| compound | space group | functional | calculated bandgap energy [eV] |
|---|---|---|---|
| Pd3SeS5 | R3 | HSE06+D3(BJ) | 0.00 |